Simulation summary

According to DFT-HSE06, polar Pca2₁ Hf0.5Zr0.5O2 with cation-site fractions of 12.5% In and 12.5% Nb (zero pressure, one Hf12Zr12In4Nb4O64 SQS) (remark: not checked against measurements) has a Hill bulk modulus of 164 GPa and a Hill shear modulus of 97 GPa. According to DFT-HSE06, Au on Zn's site in wurtzite ZnO (space group P63mc) (charge 0, spin 1/2, about Cs symmetry, nucleus: Zn with 4 O at 1.95 to 2.02 Å, 2.97 Å from the atom with the most spin, mean of 2 alike) has a quadrupole coupling eQVzz/h of ⁶⁷Zn of 9.95 MHz, a field-gradient asymmetry η of 0.72, a net spin on the atom (in its Voronoi cell) of 0.006 electrons, a net s spin on the atom (in its PAW sphere) of -0.002 electrons, a net p spin on the atom (in its PAW sphere) of -0.002 electrons and a net d spin on the atom (in its PAW sphere) of 0.005 electrons.